Simulation summary

Q: What does DFT-PBEsol give for Hf3GeO8 [Cmmm] (at 3 GPa) (remark: doubtful)?
A: The hole mass (harmonic mean over directions) is 0.860 m_e.

Task: estimate the PW91 result for chalcopyrite MgSiAs2 [I-42d].
Answer: hole mass (harmonic mean over directions) 0.213 m_e

Task: estimate the DFT-PBE result for Ga5AlPAs5 [P3m1] (+0.5% uniaxial strain along [1-100]).
Answer: hole mass (harmonic mean over directions) 0.096 m_e, energy relative to the unstrained cell 0.158 meV/atom and uniaxial stress, positive in tension 0.548 GPa

Task: estimate the rVV10 result for AlB3N4 [Amm2] (remark: doubtful).
Answer: hole mass (harmonic mean over directions) 1.345 m_e

Q: What does DFT-PBE give for sodium chromite (NaCrO2) [C2/m]?
A: The hole mass (harmonic mean over directions) is 2.508 m_e and the largest spin moment on one atom is 2.733 μB.

Q: What does revPBE give for the lanthanum sodium gold oxide La3NaAu2O6 [C2/m] (remark: doubtful)?
A: The hole mass (harmonic mean over directions) is 1.971 m_e.

Task: estimate the PBEsol+D3(BJ) result for ordered Ga0.625Al0.375Se [P3m1] (ε_biax = +1% in the (0001) plane).
Answer: hole mass (harmonic mean over directions) 0.305 m_e

Task: estimate the mBJ result for Ba1 Bi1 Hf1 K1 O6 [F-43m] (under 12 GPa pressure) (remark: doubtful).
Answer: hole mass (harmonic mean over directions) 1.587 m_e